Computed values

scheelite zirconium orthogermanate
functional: DFT-r2SCAN
crystal density: 6.02 g/cm3
cohesive energy of the solid: 6.29 eV per atom

Re$_{3}$AgBa$_{6}$Li$_{2}$N$_{12}$ (P2$_{1}$/m)
functional: DFT-r2SCAN
crystal density: 6.57 g/cm3
ΔE vs. competing phases: 5 meV per atom
cohesive energy of the solid: 4.97 eV per atom